TiN [Fm-3m], La migration by the vacancy mechanism, on Ti's site, paired with a vacancy of Ti
functional: PBEsol on r2SCAN geometries
remark: the same calculation in r2SCAN missed its lab check
extrinsic diffusion activation energy (fixed vacancy concentration): 3.37 eV

TiTaN2 [I41/amd], Cd migration by the vacancy mechanism, an ordered alloy, on N's site, paired with a vacancy of N
functional: PBEsol on r2SCAN geometries
remark: the same calculation in r2SCAN missed its lab check
extrinsic diffusion activation energy (fixed vacancy concentration): 1.73 eV

tetragonal Ti₂CN [I4₁/amd], vacancy-mediated nickel diffusion on the titanium sublattice, an ordered alloy
functional: RPBE on r2SCAN geometries
remark: the same calculation in r2SCAN missed its lab check
extrinsic diffusion activation energy (fixed vacancy concentration): 2.95 eV

tetragonal Ru₂Al₃ [I4/mmm], vacancy-assisted niobium migration, starting from Nb on Ru's site and a vacancy of Ru, whose lowest pair has Nb moved to Al's site
functional: DFT (r2SCAN)
remark: this method missed its lab check; an upper bound
extrinsic diffusion activation energy (fixed vacancy concentration): 2.94 eV

Ti5Si3 [P63/mcm], Nb migration by the vacancy mechanism, on Ti's site, paired with a vacancy of Ti
functional: PBEsol on r2SCAN geometries
remark: the same calculation in r2SCAN missed its lab check
extrinsic diffusion activation energy (fixed vacancy concentration): 3.05 eV

cubic niobium carbide (NbC) [Fm3̄m], vacancy-assisted cadmium migration, on Nb's site, paired with a vacancy of Nb
functional: RPBE on r2SCAN geometries
remark: the same calculation in r2SCAN missed its lab check; the ideal crystal is unstable in this method; an upper bound
extrinsic diffusion activation energy (fixed vacancy concentration): 3.16 eV

hexagonal palladium silicide (Pd₂Si) [P6̄2m], vacancy-assisted cobalt migration, on Pd's site, paired with a vacancy of Pd
functional: optB86b-vdW on r2SCAN geometries
remark: the same calculation in r2SCAN missed its lab check; a lower path may be missing
extrinsic diffusion activation energy (fixed vacancy concentration): 1.52 eV

cubic tantalum carbide (TaC) [Fm3̄m], vacancy-assisted scandium migration, on Ta's site, paired with a vacancy of Ta
functional: PBEsol on r2SCAN geometries
remark: the same calculation in r2SCAN missed its lab check; a saddle isn't fully relaxed
extrinsic diffusion activation energy (fixed vacancy concentration): 5.98 eV

cubic ScAl [Pm3̄m], vacancy-assisted sodium migration, on Al's site, paired with a vacancy of Al
functional: PBEsol on r2SCAN geometries
remark: the same calculation in r2SCAN missed its lab check; the whole cell distorts, so it may depend on the cell's size; an upper bound
extrinsic diffusion activation energy (fixed vacancy concentration): 2.74 eV

tetragonal molybdenum disilicide (MoSi₂) [I4/mmm], vacancy-assisted antimony migration, on Si's site, paired with a vacancy of Si
functional: optB86b-vdW on r2SCAN geometries
remark: the same calculation in r2SCAN missed its lab check; may not be converged with the cell's size
extrinsic diffusion activation energy (fixed vacancy concentration): -0.01 eV

cubic hafnium nitride (HfN) [Fm3̄m], vacancy-assisted magnesium migration, on Hf's site, paired with a vacancy of Hf
functional: RPBE on r2SCAN geometries
remark: the same calculation in r2SCAN missed its lab check
extrinsic diffusion activation energy (fixed vacancy concentration): 4.09 eV

cubic rhodium aluminide (RhAl) [Pm3̄m], vacancy-assisted silver migration, on Rh's site, paired with a vacancy of Rh
functional: PBEsol on r2SCAN geometries
remark: the same calculation in r2SCAN missed its lab check; an upper bound
extrinsic diffusion activation energy (fixed vacancy concentration): 3.29 eV

MoP [P-6m2], Fe migration by the vacancy mechanism, on Mo's site, paired with a vacancy of Mo
functional: RPBE on r2SCAN geometries
remark: the same calculation in r2SCAN missed its lab check
extrinsic diffusion activation energy (fixed vacancy concentration): 3.59 eV

orthorhombic dimolybdenum carbide (Mo₂C) [Pbcn], vacancy-assisted tin migration, on Mo's site, paired with a vacancy of Mo, axes a < c < b
functional: RPBE on r2SCAN geometries
remark: the same calculation in r2SCAN missed its lab check
extrinsic diffusion activation energy (fixed vacancy concentration): 2.38 eV

cubic IrAl [Pm3̄m], vacancy-assisted antimony migration, on Al's site, paired with a vacancy of Al
functional: RPBE on r2SCAN geometries
remark: the same calculation in r2SCAN missed its lab check; may not be converged with the cell's size; an upper bound
extrinsic diffusion activation energy (fixed vacancy concentration): 1.26 eV

orthorhombic titanium disilicide (TiSi₂) [Fddd], vacancy-assisted yttrium migration, on Ti's site, paired with a vacancy of Ti, axes a < b < c
functional: DFT (r2SCAN)
remark: this method missed its lab check; an upper bound
extrinsic diffusion activation energy (fixed vacancy concentration): 3.35 eV